Simulation summary

[HSE06 + SOC] hexagonal Ga(IO3)3 (gallium(III) iodate) (P6_3), hole transport (remark: The holes are so heavy that they may hop rather than move in bands, which the calculation assumes): highest power factor normalised by the relaxation time at room temperature = 6.9 ×10¹⁰ W/(m K² s), highest power factor normalised by the relaxation time at 600 K = 9.4 ×10¹⁰ W/(m K² s), highest power factor normalised by the relaxation time at 900 K = 11 ×10¹⁰ W/(m K² s)